When outward diffusion of O at the Ni/Si-terminated NiSi(010) surface (axes b < a < c, the most weakly bound atom of an adsorbed layer of 10.4 O atoms/nm² (6 per cell), with the others left on the surface, from its most stable site 2.15 to 4.3 Å deep to that up to 2.15 Å deep) is calculated with rev-vdW-DF2 + harmonic transition-state theory (remark: not checked against measurements), the decadic logarithm of the 200 °C rate coefficient in s⁻¹ is 9.9, the decadic logarithm of the 300 °C rate coefficient in s⁻¹ is 10.4 and the decadic logarithm of the 400 °C rate coefficient in s⁻¹ is 10.8.
We ran rev-vdW-DF2 + harmonic transition-state theory on N out-diffusion at the stepped Rh(211) surface (adsorbate density 9.9 N nm⁻² (7/cell), subsurface-to-surface path of the weakest-bound atom between its lowest-energy sites, initial depth up to 2.15 Å, remaining adsorbates on the surface) (remark: not checked against measurements; a whole plane shifted sideways, so it may depend on the slab's size) and found that its decadic logarithm of the 200 °C rate coefficient in s⁻¹ is 5.3, its decadic logarithm of the 300 °C rate coefficient in s⁻¹ is 6.7 and its decadic logarithm of the 400 °C rate coefficient in s⁻¹ is 7.6.
We ran r2SCAN+rVV10 + harmonic transition-state theory on rescaled rev-vdW-DF2 geometries and vibrations on outward diffusion of N at the Mo(111) surface (the most weakly bound atom of an adsorbed layer of 5.8 N atoms/nm² (3 per cell), with the others left on the surface, from its most stable site 2.15 to 4.3 Å deep to that up to 2.15 Å deep) (remark: not checked against measurements) and found that its decadic logarithm of the 200 °C rate coefficient in s⁻¹ is -1.6, its decadic logarithm of the 300 °C rate coefficient in s⁻¹ is 1.0 and its decadic logarithm of the 400 °C rate coefficient in s⁻¹ is 2.8.
We ran RPBE + harmonic transition-state theory on rescaled rev-vdW-DF2 geometries and vibrations on outward diffusion of B at the Si/Ti-terminated TiSi(210) surface (axes b < c < a, 1.0 B atoms/nm², from its most stable site 2.15 to 4.3 Å deep to that up to 2.15 Å deep) (remark: not checked against measurements) and found that its decadic logarithm of the 200 °C rate coefficient in s⁻¹ is -6.2, its decadic logarithm of the 300 °C rate coefficient in s⁻¹ is -2.8 and its decadic logarithm of the 400 °C rate coefficient in s⁻¹ is -0.5.
We ran BEEF-vdW + harmonic transition-state theory on rescaled rev-vdW-DF2 geometries and vibrations on inward diffusion of H at the ferromagnetic Ni(111) surface (the most weakly bound atom of an adsorbed layer of 10.5 H atoms/nm² (5 per cell), with the others left on the surface, from its most stable site up to 2.15 Å deep to that 2.15 to 4.3 Å deep, no tunneling) (remark: not checked against measurements) and found that its decadic logarithm of the 200 °C rate coefficient in s⁻¹ is 7.2, its decadic logarithm of the 300 °C rate coefficient in s⁻¹ is 8.3 and its decadic logarithm of the 400 °C rate coefficient in s⁻¹ is 9.0.
We ran rev-vdW-DF2 + harmonic transition-state theory on N penetration into W(100) (θ_N = 1.2 atoms/nm², lowest surface minimum → lowest subsurface minimum ≤ 2.15 Å deep) (remark: this method missed its lab check) and found that its decadic logarithm of the 200 °C rate coefficient in s⁻¹ is -35.4, its decadic logarithm of the 300 °C rate coefficient in s⁻¹ is -27.0 and its decadic logarithm of the 400 °C rate coefficient in s⁻¹ is -21.1.
When the reaction Si-CH3 + H2S → Si-SH + CH4 of one molecule with one Si-CH3 bond in amorphous SiC:H with a hydrogen content of 42 at.% (simulation cell Si40C44H60) (one representative site: d(Si–C) = 1.89 Å, attacked Si neighbors 4 C, leaving C neighbors 3 H + 1 Si, ∠Si–C–X = 111°, 111°, 112° from this bond) is calculated with transition-state theory on r2SCAN+rVV10 (remark: not checked against measurements; the glass is a bond-switching model; may be several orders of magnitude too high; no tunnelling or back reaction), the common logarithm of the rate constant in s⁻¹ at T = 25 °C, given a molecule neighboring the bond is -14.7 and the decadic logarithm of the rate in s⁻¹, normalised per bond, with the dissolved molecules in equilibrium with 1 bar of gas at 25 °C is -38.4.
We ran rev-vdW-DF2 + harmonic transition-state theory on diffusion of subsurface O toward the Ru(10-10) surface (adsorbate density 14.4 O nm⁻² (10/cell), subsurface-to-surface path of the weakest-bound atom between its lowest-energy sites, initial depth up to 2.15 Å, remaining adsorbates on the surface) (remark: not checked against measurements) and found that its decadic logarithm of the 200 °C rate coefficient in s⁻¹ is 4.2, its decadic logarithm of the 300 °C rate coefficient in s⁻¹ is 5.8 and its decadic logarithm of the 400 °C rate coefficient in s⁻¹ is 6.9.
We ran rev-vdW-DF2 + harmonic transition-state theory on diffusion of H toward the bulk at the Si/Ti-terminated Ti5Si3(0001) surface (H areal density 2.1 nm⁻², initial state: most stable surface site, final state: most stable subsurface site no deeper than 2.15 Å, no tunneling) (remark: not checked against measurements) and found that its decadic logarithm of the 200 °C rate coefficient in s⁻¹ is 5.1, its decadic logarithm of the 300 °C rate coefficient in s⁻¹ is 6.5 and its decadic logarithm of the 400 °C rate coefficient in s⁻¹ is 7.6.
When the reaction Si-O + H2S → Si-SH + H-O of one molecule with one Si-O bond in hydrogen-free silicon oxycarbide glass with 9 atomic percent carbon (simulated as Si42C10O64) (for cleavage of one 1.67 Å bond chosen for its low transition- and final-state energies, with attack on Si bound to 4 O and the leaving O bridging 2 Si at 133°) is calculated with transition-state theory on r2SCAN+rVV10 (remark: not checked against measurements; the glass is a bond-switching model; may be several orders of magnitude too high; no tunnelling or back reaction), the common logarithm of the rate constant in s⁻¹ at T = 25 °C, given a molecule neighboring the bond is -4.9 and the decadic logarithm of the rate in s⁻¹, normalised per bond, with the dissolved molecules in equilibrium with 1 bar of gas at 25 °C is -5.0.
We ran RPBE + harmonic transition-state theory on rescaled rev-vdW-DF2 geometries and vibrations on outdiffusion of boron at the ZrSi2(021) surface with Si termination (axes c < a < b, 1.6 B atoms/nm², from its most stable site 2.58 to 5.16 Å deep to that up to 2.58 Å deep) (remark: not checked against measurements; metastable, as a structure with a displaced host atom lies lower; the saddle leads to a state with a displaced host atom) and found that its decadic logarithm of the 200 °C rate coefficient in s⁻¹ is 6.2, its decadic logarithm of the 300 °C rate coefficient in s⁻¹ is 7.3 and its decadic logarithm of the 400 °C rate coefficient in s⁻¹ is 8.1.
We ran RPBE + harmonic transition-state theory on rescaled rev-vdW-DF2 geometries and vibrations on out-diffusion of H at the C54-TiSi2(131) surface terminated by both Si and Ti (axes a < b < c, 1.4 H atoms/nm², from its most stable site 2.15 to 4.3 Å deep to that up to 2.15 Å deep, no tunneling) (remark: not checked against measurements) and found that its decadic logarithm of the 200 °C rate coefficient in s⁻¹ is 10.0, its decadic logarithm of the 300 °C rate coefficient in s⁻¹ is 10.6 and its decadic logarithm of the 400 °C rate coefficient in s⁻¹ is 11.0.
We ran BEEF-vdW + harmonic transition-state theory on rescaled rev-vdW-DF2 geometries and vibrations on Cl in-diffusion at the Al-terminated (110) surface of γ-TiAl (indices of the four-atom cell, 1.5 Cl atoms/nm², from its most stable site up to 2.15 Å deep to that 2.15 to 5 Å deep) (remark: not checked against measurements; metastable, as a structure with a displaced host atom lies lower; a lower minimum on the outer side makes the barrier from there higher; the saddle leads to a state with a displaced host atom) and found that its decadic logarithm of the 200 °C rate coefficient in s⁻¹ is -7.0, its decadic logarithm of the 300 °C rate coefficient in s⁻¹ is -3.5 and its decadic logarithm of the 400 °C rate coefficient in s⁻¹ is -1.0.
When outward diffusion of N at the stepped Ir(211) surface (the most weakly bound atom of an adsorbed layer of 9.6 N atoms/nm² (7 per cell), with the others left on the surface, from its most stable site 2.15 to 4.3 Å deep to that up to 2.15 Å deep) is calculated with r2SCAN+rVV10 + harmonic transition-state theory on rescaled rev-vdW-DF2 geometries and vibrations (remark: not checked against measurements), the decadic logarithm of the 200 °C rate coefficient in s⁻¹ is -1.8, the decadic logarithm of the 300 °C rate coefficient in s⁻¹ is 0.8 and the decadic logarithm of the 400 °C rate coefficient in s⁻¹ is 2.7.
When the reaction Si-CH3 + HBr → Si-Br + CH4 of one molecule with one Si-CH3 bond in amorphous carbon-doped silicon oxide (SiCOH) with a methyl/Si molar ratio of one third (represented by Si30C10O55H30) (for one representative 1.83 Å Si–C bond, attacked Si coordinated by 3 O and 1 C, leaving C by 3 H and 1 Si, at 109°, 111° and 112° to the breaking bond) is calculated with transition-state theory on r2SCAN+rVV10 (remark: not checked against measurements; the glass is a bond-switching model; may be several orders of magnitude too high; no tunnelling or back reaction), the common logarithm of the rate constant in s⁻¹ at T = 25 °C, given a molecule neighboring the bond is -20.2 and the decadic logarithm of the rate in s⁻¹, normalised per bond, with the dissolved molecules in equilibrium with 1 bar of gas at 25 °C is -24.5.
When diffusion of F toward the bulk at the Al/Co-terminated CoAl(110) surface (most weakly bound F adatom at a coverage of 4.4 atoms/nm² (3 per cell), the rest remaining adsorbed, from its most stable surface site to its most stable subsurface site within 2.15 Å of the surface) is calculated with RPBE + harmonic transition-state theory on rescaled rev-vdW-DF2 geometries and vibrations (remark: not checked against measurements), the decadic logarithm of the 200 °C rate coefficient in s⁻¹ is -36.0, the decadic logarithm of the 300 °C rate coefficient in s⁻¹ is -27.6 and the decadic logarithm of the 400 °C rate coefficient in s⁻¹ is -21.6.
We ran BEEF-vdW + harmonic transition-state theory on rescaled rev-vdW-DF2 geometries and vibrations on outdiffusion of nitrogen at the ScSi(010) surface with Sc termination (c < a < b axes, N loading 1.7 atoms/nm², from the preferred subsurface site (depth 0–2.15 Å) out to the preferred surface site) (remark: not checked against measurements) and found that its decadic logarithm of the 200 °C rate coefficient in s⁻¹ is -0.1, its decadic logarithm of the 300 °C rate coefficient in s⁻¹ is 2.2 and its decadic logarithm of the 400 °C rate coefficient in s⁻¹ is 3.8.
When the reaction Si-O + CH3OH → Si-OCH3 + H-O of one molecule with one Si-O bond in non-crystalline Si2N2O (representative scissile bond of 1.64 Å, attacked Si center bearing 1 O and 3 N, departing O 2-fold coordinated by Si with a bond angle of 128°) is calculated with transition-state theory on r2SCAN+rVV10 (remark: not checked against measurements; a learned potential made the glass; other bonds change too; may be several orders of magnitude too high; includes the molecule's move from another atom, where it may react more easily; the attacked bond doesn't fully break; no tunnelling or back reaction), the common logarithm of the rate constant in s⁻¹ at T = 25 °C, given a molecule neighboring the bond is -34.0.
We ran rev-vdW-DF2 + harmonic transition-state theory on outward diffusion of S at the Ta(110) surface (1.6 S atoms/nm², from its most stable site up to 2.15 Å deep to that on the surface) (remark: not checked against measurements; a host atom moved far off its site; the saddle leads to a state with a displaced host atom) and found that its decadic logarithm of the 200 °C rate coefficient in s⁻¹ is 10.7, its decadic logarithm of the 300 °C rate coefficient in s⁻¹ is 11.1 and its decadic logarithm of the 400 °C rate coefficient in s⁻¹ is 11.4.
We ran transition-state theory on r2SCAN+rVV10 on the reaction Ti-O + H2S → Ti-SH + H-O of one molecule with one Ti-O bond in non-crystalline TiO2 (one bond selected for low E_TS, r = 1.88 Å, CN(attacked Ti) = 6 O, CN(leaving O) = 3 Ti, θ(Ti–O–Ti) = 94° and 131° relative to the bond) (remark: not checked against measurements; a learned potential made the glass; other bonds change too; may be several orders of magnitude too high; the search is unsure in glasses with a metal; the attacked bond doesn't fully break; a higher saddle may lie on the way; no tunnelling or back reaction) and found that its common logarithm of the rate constant in s⁻¹ at T = 25 °C, given a molecule neighboring the bond is 5.7.
We ran transition-state theory on r2SCAN+rVV10 on the reaction Si-H + H2 → Si-H + H2 of one molecule with one Si-H bond in silicon-rich hydrogenated amorphous silicon nitride (SiN:H) with 13% H (modelled as Si52N56H16) (at one 1.48 Å bond picked as typical, with the attacked Si bonded to 1 H and 3 N, and the leaving H to 1 Si) (remark: not checked against measurements; the glass is a bond-switching model; other bonds change too; may be several orders of magnitude too high; no tunnelling or back reaction) and found that its common logarithm of the rate constant in s⁻¹ at T = 25 °C, given a molecule neighboring the bond is -30.8 and its decadic logarithm of the rate in s⁻¹, normalised per bond, with the dissolved molecules in equilibrium with 1 bar of gas at 25 °C is -35.2.
We ran RPBE + harmonic transition-state theory on rescaled rev-vdW-DF2 geometries and vibrations on outdiffusion of carbon at the Al3Ti(110) surface with Al termination (areal density 1.4 C atoms/nm², from the strongest binding site no more than 2.15 Å below the surface to the strongest one on it) (remark: not checked against measurements) and found that its decadic logarithm of the 200 °C rate coefficient in s⁻¹ is -2.6, its decadic logarithm of the 300 °C rate coefficient in s⁻¹ is 0.1 and its decadic logarithm of the 400 °C rate coefficient in s⁻¹ is 2.1.
When the reaction Sn-O + NH3 → Sn-NH2 + H-O of one molecule with one Sn-O bond in non-crystalline SnO2 (one typical site with d(Sn–O) = 2.12 Å, CN(attacked Sn) = 6 O, CN(leaving O) = 4 Sn, ∠Sn–O–Sn = 95°, 100° and 117° to this bond) is calculated with transition-state theory on r2SCAN+rVV10 (remark: not checked against measurements; a learned potential made the glass; other bonds change too; may be several orders of magnitude too high; the search is unsure in glasses with a metal; includes the molecule's move from another atom, where it may react more easily; no tunnelling or back reaction), the common logarithm of the rate constant in s⁻¹ at T = 25 °C, given a molecule neighboring the bond is -0.8.
We ran transition-state theory on r2SCAN+rVV10 on the reaction Si-O + NH3 → Si-NH2 + H-O of one molecule with one Si-O bond in non-crystalline CaMgSi2O6 (for cleavage of one 1.7 Å bond selected for a low transition-state energy, where the attacked Si has 5 O neighbors and the departing O has 2 Si neighbors, with an Si–O–Si angle of 126°) (remark: not checked against measurements; a learned potential made the glass; other bonds change too; the search is unsure in glasses with a metal; includes the molecule's move from another atom, where it may react more easily; rough, as the saddle's unstable mode wasn't resolved; no tunnelling or back reaction) and found that its common logarithm of the rate constant in s⁻¹ at T = 400 °C, given a molecule neighboring the bond is 8.5 and its common logarithm of the rate constant in s⁻¹ at T = 900 °C, given a molecule neighboring the bond is 10.3.